{"formula": "methylated amorphous SiO2 with 2.8 Si-CH3/nm² and 1.4 OH/nm² (model of SiOCH)", "case": "tricarbonyl(trimethylenemethane)ruthenium adsorbed on a full inhibitor layer of butyltrihydroxysilane (bound by Si(nBu)(OH)3 → SiC4H11O3* + H*; 2.8 per nm²), less one molecule per cell,, 1.45 nm² cell", "xc": "rev-vdW-DF2//r2SCAN+rVV10", "remark": "not checked against measurements; one patch of a glass that a learned potential made; the slab may have a lower form", "molecular adsorption energy (negative if bound) [eV]": -0.67}
{"formula": "amorphous Al2O3 with 7.2 OH per 100 Å² of surface", "case": "Mo(CO)6 adsorbed on a full inhibitor layer of butanoic acid (bound by nPrCOOH + OH* → C4H7O2* + H2O; 4.5 per nm²), less one molecule per cell,, 1.11 nm² cell", "xc": "rev-vdW-DF2//r2SCAN+rVV10", "remark": "not checked against measurements; one patch of a glass that a learned potential made; the reference layer relaxed to a lower form; the slab has a lower form", "molecular adsorption energy (negative if bound) [eV]": -0.65}
{"formula": "amorphous Si3N4 with 4.3 NH2 and 4.3 NH per 100 Å² of surface", "case": "bis(ethylcyclopentadienyl)ruthenium adsorbed on a full inhibitor layer of butanal (bound by butanal → C4H8O*; 0.9 per nm²), 1.16 nm² cell", "xc": "rev-vdW-DF2//r2SCAN+rVV10", "remark": "not checked against measurements; one patch of a glass that a learned potential made; the slab has a lower form", "molecular adsorption energy (negative if bound) [eV]": -0.96}
{"formula": "Cu(100) (clean surface)", "case": "HfCl4 adsorbed, 1.01 nm² cell", "xc": "r2SCAN+rVV10", "molecular adsorption energy (negative if bound) [eV]": -1.71}
{"formula": "Ru(0001) (clean surface)", "case": "(diisopropylamino)silane adsorbed on a full inhibitor layer of aniline (bound by aniline → C6H6N* + ½ H2; 1.9 per nm²), less one molecule per cell,, 1.57 nm² cell", "xc": "r2SCAN+rVV10", "remark": "not checked against measurements", "molecular adsorption energy (negative if bound) [eV]": -3.83}
{"formula": "W(110) (clean surface)", "case": "HfCl4 adsorbed on a full inhibitor layer of acetic acid (bound by AcOH → C2H3O2* + ½ H2; 7.4 per nm²), less one molecule per cell,, 1.48 nm² cell", "xc": "rev-vdW-DF2//r2SCAN+rVV10", "remark": "not checked against measurements; a better pose may have been missed", "molecular adsorption energy (negative if bound) [eV]": -0.32}
{"formula": "Mo(110) (clean surface)", "case": "MoCl5 adsorbed on a full inhibitor layer of butanal (bound by butanal → C4H7O* + ½ H2; 5.9 per nm²), 1.54 nm² cell", "xc": "r2SCAN+rVV10", "remark": "not checked against measurements; it binds more strongly between the inhibitors; the adsorbed precursor is ionized, so this holds only at about one per cell", "molecular adsorption energy (negative if bound) [eV]": -1.69}
{"formula": "Cu native-oxide surrogate, Cu2O(100) with 5.6 bridging OH per square nanometer", "case": "H2 adsorbed on a full inhibitor layer of bis(dimethylamino)dimethylsilane (bound by SiMe2(NMe2)2 + H* → SiC4H12N* + C2H7N; 1.4 per nm²), 1.43 nm² cell", "xc": "r2SCAN+rVV10", "remark": "this method missed its lab check on layers' densities and losses", "molecular adsorption energy (negative if bound) [eV]": -0.07}
{"formula": "amorphous HfO2 with 6.7 OH per 100 Å² of surface", "case": "tetrakis(dimethylamido)hafnium adsorbed on a full inhibitor layer of bis(dimethylamino)dimethylsilane (bound by SiMe2(NMe2)2 + H* → SiC4H12N* + C2H7N; 1.7 per nm²), 1.19 nm² cell", "xc": "optB88-vdW//r2SCAN+rVV10", "remark": "not checked against measurements; one patch of a glass that a learned potential made", "molecular adsorption energy (negative if bound) [eV]": -1.16}
{"formula": "amorphous Ta2O5 with 4.7 OH per 100 Å² of surface", "case": "MoO2Cl2 adsorbed on a full inhibitor layer of butylphosphonic acid (bound by BuPO3H2 + OH* → PC4H10O3* + H2O; 4.7 per nm²), less one molecule per cell,, 1.27 nm² cell", "xc": "r2SCAN+rVV10", "remark": "not checked against measurements; one patch of a glass that a learned potential made; the reference layer relaxed to a lower form; the slab has a lower form", "molecular adsorption energy (negative if bound) [eV]": -1.22}
{"formula": "hydroxylated rutile SnO2(110), with 4.7 terminal OH and 4.7 bridging OH per nm²", "case": "(dimethylamino)trimethylsilane adsorbed, 1.29 nm² cell", "xc": "rev-vdW-DF2//r2SCAN+rVV10", "remark": "not checked against measurements; a lower, reacted state exists; sensitive to the slab's thickness", "molecular adsorption energy (negative if bound) [eV]": -0.72}
{"formula": "clean C54-TiSi2(001)", "case": "MoO2Cl2 adsorbed on a full inhibitor layer of 3-hexyne (bound by hexyne → C6H9* + H*; 2.6 per nm²), 1.57 nm² cell", "xc": "optB88-vdW//r2SCAN+rVV10", "remark": "not checked against measurements; the slab has a lower form", "molecular adsorption energy (negative if bound) [eV]": -2.95}
{"formula": "clean TiN(100) surface", "case": "tricarbonyl(2,3-dimethylbutadiene)ruthenium adsorbed on a full inhibitor layer of acetylacetone (enol) (bound by Hacac → C5H7O2* + ½ H2; 3.4 per nm²), 1.78 nm² cell", "xc": "optB88-vdW//r2SCAN+rVV10", "remark": "not checked against measurements; its electronic state is in doubt", "molecular adsorption energy (negative if bound) [eV]": -0.64}
{"formula": "model native oxide of Mo: a-MoO3, 4.1 OH nm⁻²", "case": "bis(acetylacetonato)dicarbonylruthenium adsorbed, 1.46 nm² cell", "xc": "optB88-vdW//r2SCAN+rVV10", "remark": "not checked against measurements; one patch of a glass that a learned potential made", "molecular adsorption energy (negative if bound) [eV]": -1.36}
{"formula": "amorphous TiO2 with 4.1 OH per 100 Å² of surface", "case": "MoCl5 adsorbed on a full inhibitor layer of acetic acid (bound by AcOH + OH* → C2H3O2* + H2O; 4.1 per nm²), 1.46 nm² cell", "xc": "r2SCAN+rVV10", "remark": "not checked against measurements; one patch of a glass that a learned potential made", "molecular adsorption energy (negative if bound) [eV]": -1.09}
{"formula": "hydroxylated monoclinic ZrO2(-111), with 4.5 bridging OH per nm²", "case": "MoCl5 adsorbed, 1.33 nm² cell", "xc": "HSE06-D3(BJ)//r2SCAN+rVV10", "remark": "not checked against measurements; includes a rearrangement of the surface", "molecular adsorption energy (negative if bound) [eV]": -3.80}